First-principles data

BiF5Zn in C2/c by r²SCAN shifted to the HSE06 gap -> long-wavelength refractive index 1.62, high-frequency dielectric constant 2.62, optical constant n at 589 nm 1.64, long-wavelength birefringence 0.026, optical anisotropy Δn (589 nm) 0.029, Abbe coefficient 43